According to PET-OMAD-S (machine-learned potential), C7Ge5 (space group Pmm2) has a shear modulus (Hill average) of 94.81 GPa and a Young's modulus (Hill average) of 242.3 GPa.
At the r2SCAN level, wurtzite cadmium(II) telluride (space group P6_3mc) shows a shear modulus (Hill average) of 13.68 GPa, a Young's modulus (Hill average) of 36.84 GPa, an elastic constant C11 of 59.27 GPa, an elastic constant C12 of 33.12 GPa and an elastic constant C13 of 26.68 GPa. Experimentally, CdTe (F-43m) has a shear modulus of 14.2 GPa and a Young's modulus of 36.5 GPa (polycrystal, 298 K, hot-pressed Irtran).
According to MACE-MPA-0 (machine-learned potential), NaLaTi2O6 (space group P4/mmm) has a shear modulus (Hill average) of 95.51 GPa, a Young's modulus (Hill average) of 245.2 GPa, an elastic constant C11 of 330.6 GPa, an elastic constant C12 of 100.6 GPa, an elastic constant C13 of 130.3 GPa and an elastic constant C33 of 319.4 GPa.
According to MACE-MPA-0 (machine-learned potential), Li7S6Ta (space group R3) has a shear modulus (Hill average) of 20.28 GPa, a Young's modulus (Hill average) of 52.11 GPa, an elastic constant C11 of 63.57 GPa, an elastic constant C12 of 31.31 GPa, an elastic constant C13 of 24.63 GPa and an elastic constant C33 of 74.60 GPa.
According to PET-OMat-S (machine-learned potential), Co2Fe3Ni (space group P4/mmm) has a shear modulus (Hill average) of 36.21 GPa, a Young's modulus (Hill average) of 101.2 GPa, an elastic constant C11 of 171.7 GPa, an elastic constant C12 of 170.9 GPa, an elastic constant C13 of 150.6 GPa and an elastic constant C33 of 184.7 GPa.
According to PET-OMAD-S (machine-learned potential), Be5Zn (space group P6/mmm) (on the lattice of Be5Sc) has a shear modulus (Hill average) of 58.07 GPa, a Young's modulus (Hill average) of 136.2 GPa, an elastic constant C11 of 118.0 GPa, an elastic constant C12 of 53.33 GPa, an elastic constant C13 of 13.41 GPa and an elastic constant C33 of 239.1 GPa.
At the PET-OMat-S (machine-learned potential) level, AgSe3 (space group Im-3m) shows a shear modulus (Hill average) of 16.07 GPa, a Young's modulus (Hill average) of 44.87 GPa, an elastic constant C11 of 114.8 GPa, an elastic constant C12 of 50.60 GPa, an elastic constant C44 of 9.71 GPa and a Poisson's ratio (Hill average) of 0.396.
According to MACE-MPA-0 (machine-learned potential), Co2TaTi (space group P4/mmm) (remark: not the ground state) has a shear modulus (Hill average) of 18.34 GPa, a Young's modulus (Hill average) of 53.32 GPa, an elastic constant C11 of 242.1 GPa, an elastic constant C12 of 140.4 GPa, an elastic constant C13 of 189.0 GPa and an elastic constant C33 of 193.4 GPa.
At the PET-MAD-S 1.6 (machine-learned potential) level, C2SiV (space group P3m1) shows a shear modulus (Hill average) of 115.6 GPa, a Young's modulus (Hill average) of 293.9 GPa, an elastic constant C11 of 386.3 GPa, an elastic constant C12 of 118.7 GPa, an elastic constant C13 of 126.8 GPa and an elastic constant C33 of 408.7 GPa.
At the PET-OMat-S (machine-learned potential) level, Ir2Sn2Tl (space group P-3m1) shows a shear modulus (Hill average) of 30.58 GPa, a Young's modulus (Hill average) of 84.21 GPa, an elastic constant C11 of 160.3 GPa, an elastic constant C12 of 91.53 GPa, an elastic constant C13 of 104.0 GPa and an elastic constant C33 of 118.3 GPa.
According to SevenNet-0 (machine-learned potential), Al4CoIr2Ni (space group Cmmm) has a shear modulus (Hill average) of 39.61 GPa and a Young's modulus (Hill average) of 111.8 GPa.
According to Stillinger-Weber (force field), Cd3S4Zn (space group P-43m) (in the unit cell of Cd3ZnSe4) has a shear modulus (Hill average) of 36.20 GPa, a Young's modulus (Hill average) of 86.84 GPa, an elastic constant C11 of 87.60 GPa, an elastic constant C12 of 28.44 GPa, an elastic constant C44 of 41.44 GPa and a Poisson's ratio (Hill average) of 0.200.